When B2GeO6Zn (R-3) is calculated with SevenNet-0 (machine-learned potential), the shear modulus (Hill average) is 68.00 GPa, the Young's modulus (Hill average) is 177.3 GPa, the elastic constant C11 is 346.7 GPa, the elastic constant C12 is 133.8 GPa, the elastic constant C13 is 70.92 GPa and the elastic constant C33 is 193.3 GPa.
When CsKLi2S2 (P4mm) is calculated with DD-RSH-CAM, the calculated band gap is 4.42 eV.
We ran PBEsol+SOC on Hf2TiSe4Te2 (P3m1) and found that its density of states within about 0.2 eV of the Fermi level is 0.280 states/eV per atom.
When MgO6Zn5 (P-3m1) (uniaxially strained by +1% along [0001]) is calculated with DFT-r2SCAN, the lattice constant a is 3.004 Å, the lattice constant c is 14.88 Å, the density is 6.386 g/cm³, the mean distance to the nearest neighbour is 2.128 Å, the shortest distance from O to its first shell of neighbours is 2.106 Å and the longest distance from O to its first shell of neighbours is 2.144 Å.
We ran PET-OMat-S (machine-learned potential) on RuTa5 (Cmmm) (uniaxially strained by +1.5% along [100]) (remark: without LO-TO splitting) and found that its highest zone-center phonon is 190 cm⁻¹.
We ran MACE-MPA-0 (machine-learned potential) on AgCo2Y (P4/mmm) (using the ScCo2Ag cell parameters) (remark: without LO-TO splitting) and found that its highest zone-center phonon is 260 cm⁻¹.
We ran DFT-PBEsol on O6PbSe2 (P2_1/c) and found that its highest zone-centre vibration of the computed cell is 798.1 cm⁻¹.
We ran DFT (LDA) on AgRuAu2 (I-4m2) and found that its density of states within about 0.2 eV of the Fermi level is 1.180 states/eV per atom, its mean Fermi velocity is 1.991 10⁵ m/s, its spin polarisation near the Fermi level is -34.73 % and its largest spin moment on one atom is 0.932 μB.
When Hf2N4VZr (P-6m2) is calculated with DFT-PBEsol (remark: without LO-TO splitting), the highest zone-center phonon is 650 cm⁻¹.
We ran DFT-r2SCAN on AgS2Y (P-42_1m) (using the YAgSe2 cell parameters) and found that its calculated band gap is 1.63 eV.
When MgO2Sn (I4mm) ((100) biaxial strain, ε = +1%) is calculated with r²SCAN+D3(BJ), the volume is 16.8 Å³ per atom.
When BaCuMg (P4/nmm) is calculated with HISS, the density of states within about 0.2 eV of the Fermi level is 0.748 states/eV per atom.
When Ag3Cu (P-6m2) is calculated with rSCAN (remark: doubtful), the mean Fermi velocity is 12.83 10⁵ m/s.
We ran DFT-HSE06 on CaCo2SiGe (Fmm2) and found that its density of states within about 0.4 eV of the Fermi level is 0.225 states/eV per atom.
When LiCu2VSe3S (Cm) is calculated with DFT (LDA), the formation energy is -0.67 eV per atom.
When Mg2NaRbSb2 (P4mm) is calculated with DFT-PBEsol (remark: doubtful), the mean electronic relative permittivity is 8.650, the mean lattice thermal conductivity at 300 K is 1.284 W/(m K), the lattice thermal conductivity across the c axis at 300 K is 1.723 W/(m K), the lattice thermal conductivity along the c axis at 300 K is 0.407 W/(m K), the mean lattice thermal conductivity at 300 K with a single isotope of each element is 1.305 W/(m K) and the long-wavelength refractive index (mean over directions) is 2.941.